With DD-PBE0 on HSE06 geometries, we obtain for Si_Hf–O_i in ordered Hf0.5Zr0.5O2 (Pc, monoclinic) (polar orthorhombic phase, Hf and Zr in alternate (001) planes, charge +1, spin 1/2, about C1 symmetry, nucleus: Si with 6 O at 1.73 to 1.88 Å, part of the defect, 1.83 Å from the atom with the most spin) (remark: this charge is never the stable one) a net spin on the atom (in its Voronoi cell) of -0.006 electrons.

Calculations on CH3OH* → CH3O* + H* on Ru(0001) already carrying 5.9 × 10¹⁴ O adatoms/cm² (surface cell area 1.02 nm²) with RPBE//rev-vdW-DF2 (remark: any barrier to entering the layer is left out) yield an energy of the transition state relative to the gas-phase reactant of 0.83 eV.